First-principles data

1. interstitial H in amorphous InGaZnO4 of low density (5.24 g/cm³), 168-atom sample no. 6, Fermi level at the conduction band minimum, against ½H2: DD-PBE0 (remark: a learned potential made the glass; not checked against measurements; corrected for the glass's own relaxation) lowest defect formation energy over all sites, charge state +1 -0.31 eV
2. oxygen vacancy in amorphous In–Ga–Zn–O (In:Ga:Zn = 4:1:1), E_F at CBM, ½O2 as reference state, 174-atom structure no. 3: r²SCAN (remark: a learned potential made the glass; not checked against measurements) lowest defect formation energy over all sites, charge state +2 1.72 eV